Calculated properties

formula  space group  case  functional  a-axis length [angstrom]  c lattice constant [angstrom]  ⟨dNN⟩ (dopant site, 8-fold coordination) [angstrom]  relative variation of the volume per atom [%]
Mn4Co3  R-3  Cd substituting for Mn (next to 6 Co and 2 Mn), 1 in 16  r2SCAN  10.87  5.026  2.548  2.471